Simulation summary

harmonic transition-state theory on r²SCAN+rVV10//rev-vdW-DF2 predicts that the reaction CH3N* → CH3* + N* on Ru(10-11) (remark: the same calculation in rev-vdW-DF2 missed its lab check on barriers) has a log10 of the forward rate constant in s⁻¹ (200 °C) of -3.6, a log10 of the forward rate constant in s⁻¹ (300 °C) of -0.5, a log10 of the forward rate constant in s⁻¹ (400 °C) of 1.6 and a log10 of the backward rate constant in s⁻¹ (300 °C, per site at unit coverages) of -5.4.
harmonic transition-state theory on r²SCAN+rVV10//rev-vdW-DF2 predicts that NH3* → NH2* + H* on Cp-precovered Mo(110) (1.7 Cp/nm²) (slab area 1.75 × 10⁻¹⁴ cm² per cell) (remark: the same calculation in rev-vdW-DF2 missed its lab check on clean surfaces' barriers) has a log10 of the forward rate constant in s⁻¹ (200 °C) of 5.7, a log10 of the forward rate constant in s⁻¹ (300 °C) of 6.8, a log10 of the forward rate constant in s⁻¹ (400 °C) of 7.6 and a log10 of the backward rate constant in s⁻¹ (300 °C, per site at unit coverages) of -2.2.